{"compound": "Si atom adsorbed on Mo(110) at a Si precoverage of 11.4 nm⁻²", "system": "slab area 1.75 × 10⁻¹⁴ cm² per cell", "method": "rev-vdW-DF2", "remark": "this method missed its lab check on clean surfaces", "formation energy (against SiH4(g) and H2(g)) [eV]": -0.82}
{"compound": "interstitial H atom in the subsurface layers of the Si/Ti-terminated TiSi(210) slab", "system": "axes b < c < a, 1.0 H atoms/nm², most stable site up to 2.15 Å deep", "method": "rev-vdW-DF2", "vibrational frequency of H in the fixed host (lowest of three modes) [cm⁻¹]": 885, "vibrational frequency of H in the fixed host (middle of three modes) [cm⁻¹]": 1044, "vibrational frequency of H in the fixed host (highest of three modes) [cm⁻¹]": 1111}
{"compound": "gaseous Al(N(CH3)2)2(PH2)", "method": "ωB97X-D3(BJ)", "dipole moment [D]": 1.72}
{"compound": "hydrolytic Ge–O bond scission of GeH3-OH by H3O⁺ in aqueous acid", "system": "associative attack at 1 molar etchant, with 3 more water molecules included explicitly", "method": "ωB97M-V/SMD//B3LYP-D4", "remark": "this method missed its lab check", "gas-phase electronic part of the Gibbs energy barrier at 25 °C [kJ/mol]": -38.0, "continuum solvation part of the Gibbs energy barrier at 25 °C [kJ/mol]": 22.8, "zero-point part of the Gibbs energy barrier at 25 °C [kJ/mol]": 2.9, "thermal enthalpy part of the Gibbs energy barrier at 25 °C [kJ/mol]": -1.7, "entropic (-TΔS) part of the Gibbs energy barrier at 25 °C [kJ/mol]": 48.2}
{"compound": "a-Si3N4 (NH2 areal density = 4.3 nm⁻², NH areal density = 4.3 nm⁻²)", "system": "etch step (*N)2(*NH)SiF + HF(g) + NH3(g) → (*N)(*NH)SiF2 + *NH + NH3(g) (HF breaking the Si-N back bond (to *N), with NH3 as the proton's relay), Si site, starting coordination 1 F (1.61 Å) + 3 N (1.70, 1.78, 1.82 Å), rupture of the 1.78 Å bond, lateral cell area 1.16 nm²", "method": "rev-vdW-DF2//r2SCAN+rVV10", "remark": "not checked against measurements; one patch of a glass that a learned potential made; one site of one small amorphous model; the surface is metastable, as it has a lower form", "co-adsorption energy of both molecules before reaction (negative if bound) [eV]": -1.47, "reaction energy (from the separated reactants to the separated products, at the best site found) [eV]": -1.90}
{"compound": "cubic iridium (Ir)", "space_group": "Fm-3m", "system": "(111) cleavage with Nb replacing Ir atoms at the fracture plane, 1 Nb per 4 primitive in-plane unit cells (planar density 3.91 × 10¹⁴ cm⁻²), electrically neutral cell, fracture plane between layers initially 2.22 Å apart", "method": "r²SCAN", "rigid separation energy (rigidly separated, far apart) [J/m²]": 5.357}
{"compound": "freestanding (-111)-oriented monoclinic ZrO2 (P21/c) thin film with a thickness of 6 cation layers", "system": "no adsorbates, 1 Zr → La and 1 O → F per 44 Å² cell, dopants at the outermost cation layer", "method": "one-shot HSE06 on r2SCAN+rVV10 orbitals and geometries", "remark": "not checked against measurements; the k-mesh can miss a band edge", "ionisation energy (face near the dopants) [eV]": 6.82, "ionisation energy (far face) [eV]": 7.59, "electron affinity (face near the dopants) [eV]": 1.75, "electron affinity (far face) [eV]": 2.53, "calculated band gap (counting any surface states) [eV]": 5.1}
{"compound": "hexagonal ruthenium (Ru)", "space_group": "P63/mmc", "system": "(0001) cleavage with Te replacing Ru atoms at the fracture plane, 1 Te per 4 primitive in-plane unit cells (planar density 3.95 × 10¹⁴ cm⁻²), electrically neutral cell, fracture plane between layers initially 2.13 Å apart", "method": "r2SCAN+rVV10 on r2SCAN geometries", "remark": "not checked against measurements", "relaxed work of separation (both faces together) [J/m²]": 4.65}